Simulation summary

With r2SCAN+rVV10, we obtain for a lone Mn adatom on 3% biaxially compressed Au(111) an energy in the hcp hollow less that in the fcc hollow of 0.019 eV.
Calculations on a lone N ad-atom on Zr(0001) with PBEsol yield an energy in the hcp hollow less that in the fcc hollow of 0.015 eV.